Computed values

compound  system  theory  remark  result
Ga-site vacancy near the interface of Al2O3 on GaAs(001) terminated by Ga  at 3.2 Å into GaAs off interface 1, the cation-terminated GaAs (001) upper face bordering Al2O3, with bonds to 4 As  r2SCAN  one site in one model; a metastable level in HSE06; not converged with the cell's size; the same calculation in HSE06 missed its lab check  thermodynamic charge transition level ε(-2/-3) referenced to the GaAs valence band maximum 0.56 eV
Ga on As's site near the interface of HfO2 on GaAs(110)  3.1 Å into the GaAs from interface 1, the upper (110) face of GaAs against HfO2, at a site bonded to 4 Ga  TASK  one site in one model; one charge is only metastable; includes a wider rearrangement of the stack; not converged with the cell's size; the same calculation in HSE06 missed its lab check  thermodynamic charge transition level ε(+2/+1) referenced to the GaAs valence band maximum -0.25 eV; thermodynamic charge transition level ε(+2/0) referenced to the GaAs valence band maximum -0.14 eV
Ga on As's site near the interface of pseudomorphic Al0.25Ga0.75As on GaAs(001)  0.9 Å into the GaAs from interface 1, at a site bonded to 4 Ga  TASK  one site in one model; not converged with the cell's size; the same calculation in HSE06 missed its lab check  thermodynamic charge transition level ε(0/-1) referenced to the GaAs valence band maximum 0.26 eV; thermodynamic charge transition level ε(-1/-2) referenced to the GaAs valence band maximum 0.69 eV